Simulation summary

At the r²SCAN on r²SCAN+rVV10 geometries level, a surface Mo atom (bonded to 2 O and 10 Mo, and to O of the adsorbate; 1.1 Å below the adsorbate-free surface's top heavy atom) beside intact adsorbed tricarbonyl(1,3-cyclohexadiene)ruthenium on Mo(110), with half a layer of O in threefold hollows (2×1) (coverage 0.89 per nm²) (remark: at best metastable, as a reacted form is lower) shows an atoms-in-molecules (AIM) charge on Mo in the ground state of 0.79 e and a net Bader charge of the core-ionized molybdenum atom, core-hole charge included of 0.33 e.